Computed values

Formula  Space group  System  Functional  Remark  Result
CsLiHgS2  I-4m2  on the lattice of CsLiHgSe2  DFT (PBEsol)  -  calculated direct gap Eg,dir 1.093 eV
RuRhPtAl3  Amm2  -1.5% biaxial strain in the (001) plane  vdW-DF-cx  -  near-Fermi-level density of states (DOS, window half-width ≈ 0.2 eV) 0.209 states/eV per atom
Ca4NBiTe  No. 63  -  DFT (PBEsol)  -  ΔEf -1.24 eV atom⁻¹
Ti3Sn  No. 221  (001) in-plane biaxial strain of +0.8%  DFT (PBEsol)  -  lowest optical phonon frequency at Γ (imaginary shown as negative) 160.2 cm^-1
InWN3  No. 11  -  DD-RSH-CAM  -  calculated direct gap Eg,dir 2.935 eV
HgAu2ZnGa  P3m1  -  HSE03  -  V/N 19.6 Å³/atom
In2Al2N3As  No. 35  pressure: 4.5 GPa  PBEsol+D3  -  V/N 14.7 Å³/atom
KLa2RuO6  No. 12  -  hybrid DFT (HSE06)  not the ground state  lowest optical phonon frequency at Γ (imaginary shown as negative) 61.80 cm^-1